Formula	System	Functional	Remark	Result
otherwise chlorine-covered, 2×1-reconstructed (001) surface of silicon	reaction F* + H* → HF(g) (recombinative desorption) at the two atoms of one dimer (Si-F and Si-H), 2.36 nm² cell	RPBE//r²SCAN+rVV10	r2SCAN+rVV10 missed its lab check on barriers; the saddle may be that of another motion	barrier height ΔE‡ 2.58 eV; reverse activation barrier E_a,r with respect to the adsorbed products 0.08 eV; overall activation energy (maximum energy increase from any state to any later state, including desorption) 2.66 eV
α-cristobalite SiO₂(101) with 4.9 single Si-OH groups per nm²	reaction O-Co(iPr-amd)* + H2S → O-Co(SH)* + HiPr-amd (co-reactant's ligand exchange; following O-H* + Co(iPr-amd)2 → O-Co(iPr-amd)* + HiPr-amd; the grafted Co is bonded to one O and one OH of the surface; iPr-amd = N,N'-diisopropylacetamidinato), 1.63 nm² cell	r²SCAN+rVV10	this method missed its lab check on barriers; the reference surface isn't in its lowest form; the reference surface relaxed to a lower form	E_a from the adsorbed state 0.14 eV; transition-state energy relative to the separated reactants -0.36 eV; E_b,rev referenced to the adsorbed products 0.60 eV; overall activation energy, largest rise from any state to a later one, with desorption included 1.28 eV